Q: What does DFT (r2SCAN) give for polar orthorhombic ZrO₂ (space group 29) with cation-site Tb at 18.8% and compensating O vacancies on 4.69% of the O sublattice (zero stress, one Zr₂₆Tb₆O₆₁ special quasirandom structure (SQS)) (remark: not checked against measurements; the polar phase is strongly distorted; a more distorted form of the stress-free polar phase is lower; 4f levels left out)?
A: The calculated VBM–CBM gap (counting any defect levels) is 3.93 eV.

Q: What does DFT (r2SCAN) give for beryllium and germanium co-doped GaN, hexagonal BN-like polymorph with planarity enforced, 25% and 25% of cation sites respectively (zero stress, one Ga₂₄Be₁₂Ge₁₂N₄₈ special quasirandom structure (SQS)) (remark: the same calculation in HSE06 missed its lab check)?
A: The calculated VBM–CBM gap (counting any defect levels) is 1.03 eV.

Task: estimate the HSE06 on r2SCAN+rVV10 geometries result for wz-AlN:Sr,Zr with 12.5% Sr and 12.5% Zr as percentages of all cation sites (zero stress, one Al₃₆Sr₆Zr₆N₄₈ special quasirandom structure (SQS)) (remark: this method missed its lab check).
Answer: calculated VBM–CBM gap (counting any defect levels) 2.25 eV

Q: What does HSE06 on r2SCAN+rVV10 geometries give for o-Hf₀.₅Zr₀.₅O₂ (Pca2₁, polar) with 1.56% of O sites vacant and uncompensated (ε = 0% (biaxial), (111) film, Hf₁₆Zr₁₆O₆₃ SQS supercell, uniform P reversal, oxygen moving across the cation planes via a Pbcm structure)?
A: The calculated VBM–CBM gap (at the transition state) is 2.78 eV.

Task: estimate the HSE06 on r2SCAN+rVV10 geometries result for polar orthorhombic HfO₂ (space group 29) with cation-site Lu at 6.25% and compensating O vacancies on 1.56% of the O sublattice ((111) film, 0% biaxial strain, one Hf₃₀Lu₂O₆₃ SQS, lowest-barrier unconstrained switching path found, 32 f.u.).
Answer: calculated VBM–CBM gap (at the transition state) 5.07 eV

Task: estimate the HSE06 on r2SCAN+rVV10 geometries result for wz-AlN:In,La with 16.7% In and 16.7% La as percentages of all cation sites (zero stress, one Al₃₂In₈La₈N₄₈ special quasirandom structure (SQS)) (remark: this method missed its lab check).
Answer: calculated VBM–CBM gap (counting any defect levels) 2.81 eV

Task: estimate the rev-vdW-DF2 with spin-orbit coupling result for a parallel bilayer of CdI2-type ZnBr2 on GaSe in AbbA CaB stacking (sites labeled bottom to top, uppercase for anions and lowercase for cations, strained to the same lattice parameter) (remark: not checked against measurements).
Answer: calculated VBM–CBM gap 1.79 eV

Task: estimate the HSE06 on r2SCAN+rVV10 geometries result for wz-GaN:Mg,Mo with 12.5% Mg and 4.17% Mo as percentages of all cation sites (zero pressure, single Ga₄₀Mg₆Mo₂N₄₈ SQS realization, lowest switching path found with all atoms free to move independently, 48 f.u.).
Answer: calculated VBM–CBM gap (at the transition state) 1.83 eV